Computed values

Calculations on FrAgSnCl4F2 (space group C2, #5) with PBEsol yield a formation energy per atom of -1.5 eV atom⁻¹.
Calculations on the NbPd (110) surface (space group P4/mmm, #123) (thickness t = 9.8 Å) with PBEsol+DMFT yield a calculated band gap Eg of 0.0 eV.
Calculations on LuScInF7 (space group Immm, #71) with B3LYP yield a median optical excitation energy of 10.68 eV.
With WC, we obtain for AgTlSn2Cl6 (space group P1) a calculated widest DOS gap near the Fermi level EF of 2.496 eV and a calculated occupied-unoccupied gap of 2.496 eV.
Calculations on ZrRh5Al4 (space group P4/mmm, #123) with r2SCAN yield a formation energy per atom of -1.1 eV atom⁻¹.
Calculations on the (001) surface of SrMoO4 (space group P21/c) (10.5 Å film) with r2SCAN yield an EA of 3.2 eV.
Calculations on the Ag2SeO4 (001) surface (space group Fddd, #70) (thickness t = 9.4 Å) with r2SCAN yield an EA of 5.3 eV.
Calculations on the Ge_Hf[0] defect in HfZrGe2O8 (space group Pm, #6) (cell size N_atoms = 48) with HISS+SOC yield a calculated widest DOS gap near the Fermi level EF of 4.707 eV and a calculated occupied-unoccupied gap of 4.707 eV.
Calculations on the Ta_In defect in zinc-blende InP (space group F-43m, #216) (1 out of 16) with HSE06 yield a calculated widest DOS gap near the Fermi level EF of 0.870 eV, a calculated occupied-unoccupied gap of 0.629 eV, a total spin moment ms of the cell of 1.999 μB and a largest atomic spin magnetic moment of 1.126 μB. As measured, undoped InP (sphalerite, F-43m) has a band gap of 1.35 eV (at Γ).
With r2SCAN, we obtain for the V_N[0] defect (site 2 of 5) in Ta3W5C3N5 (space group Pm, #6) (cell size N_atoms = 32) an electronic density of states near the Fermi level (within about 0.4 eV) of 0.391 states/eV per atom.
Calculations on SnO2 (space group Fd-3m, #227) with r2SCAN yield a polycrystalline shear modulus in the Voigt-Reuss-Hill approximation of 59.24 GPa, an aggregate Young's modulus Y (VRH) of 147.5 GPa, an elastic stiffness constant C11 of 149.5 GPa, an elastic stiffness constant C12 of 69.74 GPa, an elastic stiffness constant C44 of 77.24 GPa and a polycrystalline Poisson's ratio ν (Hill average) of 0.245. In the lab, SnO2 (P42/mnm) shows a Young's modulus of 236 GPa (298 K) and a Poisson's ratio of 0.291 (polycrystal, 293 K). In the lab, SnO2 (rutile, P42/mnm) shows a shear modulus of 101.8 GPa.
With r2SCAN, we obtain for an isolated sheet of GaSF (space group Pnnm, #58) (thickness of 4 layers) an EA of 4.9 eV.
Calculations on AuCu4 (space group I4/mmm, #139) with PBEsol yield a B0 of 166 GPa.
Calculations on TiIrCoAl (space group P4mm) with SG4 yield an electronic density of states near the Fermi level (within about 0.2 eV) of 0.620 states/eV per atom and a mean Fermi speed of 2.371 10⁵ m/s.
Calculations on MoGe5N8 (space group Pmma, #51) (closely spaced impurity pair) with HISS yield a calculated occupied-unoccupied gap of 0.000 eV.
With AM05, we obtain for the Sc2AuGa3 (11-20) surface (space group P3m1, #156) (thickness t = 4.3 Å) (remark: doubtful) an electronic density of states near the Fermi level (within about 0.2 eV) of 0.875 states/eV per atom.
With r2SCAN+SOC, we obtain for HfZrTi2N4 (space group R-3m) an electronic density of states near the Fermi level (within about 0.4 eV) of 0.380 states/eV per atom.
With OFR2, we obtain for Cu substituting for Cr in C11b Cr2Al (space group I4/mmm) (1 in 18) (remark: doubtful: it includes the strain energy of another functional's geometry) a substitution energy of 0.4 eV.
With MACE-MPA-0 (machine-learned potential), we obtain for N substituting for O (next to 4 Er) in Er2Sn2O7 (space group Fd-3m) (1 in 28) a substitution energy of 4.7 eV.
With PBEsol+D3(BJ), we obtain for the KZnP (11-20) surface (space group P6_3/mmc, #194) (thickness t = 8.1 Å) an EA of 2.1 eV.
Calculations on AuZnGe (space group F-43m, #216) with r2SCAN yield a formation energy per atom of -0.1 eV atom⁻¹.
Calculations on an isolated sheet of MnGa2S4 (space group R3m, #160) (thickness of 2 layers) with rev-vdW-DF2 yield an electronic density of states near the Fermi level (within about 0.2 eV) of 0.314 states/eV per atom, a spin polarization near EF of -0.51 % and a largest atomic spin magnetic moment of 3.867 μB.
Calculations on MnRh3Ga2 (space group P-3m1, #164) with PBEsol yield a lowest optical-branch frequency at the BZ center (negative for an imaginary mode) of 135.4 cm-1.
Calculations on the (010) surface of Sc3Mn2PdGe3 (space group Amm2) (5.6 Å film) with MACE-MPA-0 (machine-learned potential) (remark: not the ground state) yield an E_surf of 1.6 J/m^2.
Calculations on the ZrNiGe (001) surface (space group Pnma, #62) (thickness t = 10.9 Å) with LDA (remark: doubtful: it includes the strain energy of another functional's geometry) yield an E_surf of 2.7 J/m^2.
With PET-MAD-S 1.6 (machine-learned potential), we obtain for TiNbCAs (space group P-6m2, #187) a polycrystalline shear modulus in the Voigt-Reuss-Hill approximation of 118.1 GPa, an aggregate Young's modulus Y (VRH) of 290.6 GPa, an elastic stiffness constant C11 of 305.4 GPa, an elastic stiffness constant C12 of 100.2 GPa, an elastic stiffness constant C13 of 122.8 GPa and an elastic stiffness constant C33 of 317.5 GPa.
With MS2, we obtain for SnPb3 (space group I-42d, #122) an electronic density of states near the Fermi level (within about 0.4 eV) of 0.527 states/eV per atom.
With PBEsol, we obtain for a neutral Mo interstitial in MoPt2Si3 (space group Pmc21) (24-atom cell) an electronic density of states near the Fermi level (within about 0.4 eV) of 0.306 states/eV per atom.
Calculations on Si substituting for C (site 1 of 3) in Hf5TiC3N3 (space group P3m1) (1 in 9) with r2SCAN yield a cell length a of 3.250 Å, a lattice parameter c of 15.82 Å, an average distance from the dopant site to its 6 nearest neighbors of 2.465 Å and a relative variation of the volume per atom of 2.978 %.
With vdW-DF-cx, we obtain for W2Ru5Ir (space group I4/mmm) an electronic density of states near the Fermi level (within about 0.4 eV) of 0.781 states/eV per atom.
With PBEsol, we obtain for the Y2V2O7 (110) surface (space group C2/m, #12) (thickness t = 16.0 Å) a largest atomic spin magnetic moment of 1.059 μB.
With r2SCAN+SOC, we obtain for the Mo_Be[0] defect (12-fold site) in Be12Mo (space group I4/mmm, #139) (cell size N_atoms = 52) an electronic density of states near the Fermi level (within about 0.4 eV) of 0.204 states/eV per atom.